Simulation summary

| Compound | Space group | Method | Remark | Total energy with respect to the P-6m2 configuration with 15% unlike-atom pairs [meV per atom] |
|---|---|---|---|---|
| Nb2S3Se | P-3m1 | LDA | doubtful: it includes the strain energy of another functional's geometry | -4.003 |